Simulation summary

RPBE//rev-vdW-DF2 run on surface reaction Al(CH3)2F(a) → Al(CH3)F(a) + CH3(a) over Al-terminated TiAl(110) (γ phase) (remark: this method puts whole depositions too far uphill) finished: reaction energy with each species adsorbed separately = -0.09 eV
optB88-vdW//rev-vdW-DF2 run on surface reaction Rh(CH2CHCH2)3* + O* ⟶ Rh(CH2CHCH2)2* + CH2CH(CH2)O* on the Rh(211) slab (remark: this method puts whole depositions too far uphill) finished: reaction energy with each species adsorbed separately = 0.09 eV
RPBE//r²SCAN+rVV10 run on β-Si3N4(0001) with 6.0 surface NH2 and 6.0 surface NH species per square nanometre, reaction N-SiCl3* + N2H4 → N-SiCl2(NHNH2)* + HCl (co-reactant's ligand exchange; following N-H* + SiCl4 → N-SiCl3* + HCl; the grafted Si is bonded to one NH of the surface), 1.50 nm² cell (remark: not checked against measurements; other bonds change too) finished: reaction energy with both reactants and products at infinite separation = 0.44 eV, E_rxn with the gaseous product still adsorbed, relative to the separated reactants = -0.09 eV, desorption energy of the gas-phase product = 0.53 eV
r²SCAN+rVV10//rev-vdW-DF2 run on CH2CC(a) → CHCC(a) + H(a) on the Al-terminated (100) face of RuAl (remark: not checked against measurements) finished: reaction energy with each species adsorbed separately = 0.53 eV
RPBE//rev-vdW-DF2 run on SiCl2CH2CHCH2* dissociation into CH2CHCH2* and SiCl2* on the Co/Si-terminated CoSi(100) surface (remark: not checked against measurements) finished: reaction energy with each species adsorbed separately = 0.46 eV
RPBE//rev-vdW-DF2 run on CCHC* → CHC* + C* on the Si/Ti-terminated C54-TiSi2(131) surface (a < b < c) (remark: not checked against measurements; the surface itself rearranges) finished: reaction energy with each species adsorbed separately = 0.82 eV
optB88-vdW//rev-vdW-DF2 run on splitting of CHCHC* into co-products CHC* and CH* on the (211) face of iridium (remark: not checked against measurements) finished: reaction energy with each species adsorbed separately = -0.10 eV
optB88-vdW//rev-vdW-DF2 run on hfac* + H2O* → Hhfac* + OH* on Ru(0001), Hhfac: hexafluoroacetylacetone (enol), hfac: hexafluoroacetylacetonate (remark: not checked against measurements) finished: reaction energy with each species adsorbed separately = -0.06 eV
rev-vdW-DF2 run on WO2F2* → WOF2* + O* on the Si-terminated tetragonal WSi2(112) surface (remark: this method puts whole depositions too far uphill; the surface itself rearranges) finished: reaction energy with each species adsorbed separately = 0.82 eV
rev-vdW-DF2//r²SCAN+rVV10 run on bare Mo(110), reaction Mo(NMe2)4 → C8H23MoN4* + H* (by C-H scission; Mo(NMe2)4 = tetrakis(dimethylamido)molybdenum) at a full inhibitor layer of aniline (bound by aniline → C6H6N* + ½ H2; 2.6 per nm²), 1.54 nm² cell (remark: not checked against measurements; other bonds change too; the inhibitors move aside, over an unknown barrier) finished: final-state energy with products adsorbed, relative to reactants at infinite separation = 0.56 eV
rev-vdW-DF2 run on the reaction CH3C* → CH3* + C* on Co(0001) (remark: not checked against measurements) finished: reaction energy with each species adsorbed separately = 0.72 eV
ωB97M-V//r²SCAN+rVV10 run on dried a-SiO2 substrate with strained Si exposed at the surface and free OH at 1.4 groups/nm², reaction Si3H8 → SiH(SiH3)2* + H* (opening one of the surface's Si-O bonds), 1.45 nm² cell (remark: not checked against measurements; one patch of a glass that a learned potential made; the slab has a lower form) finished: final-state energy with products adsorbed, relative to reactants at infinite separation = -1.81 eV